Calculated properties

compound	symmetry	method	absorption of a small sphere in water (400 to 700 nm) [μm²/μm³]	absorption of a small sphere in water (700 to 1350 nm) [μm²/μm³]
SrRh2SiAs	I4mm	r²SCAN	18	6.2
CaHfAu2	P4/mmm	r²SCAN	24	8.4